Simulation summary

CsRbNiCl5 in Imm2, orthorhombic by PBEsol+SOC (remark: doubtful: it includes the strain energy of another functional's geometry) → energy of mixing from Cs2NiCl5 and Rb2NiCl5 in the I4mm structure 3.261 meV/atom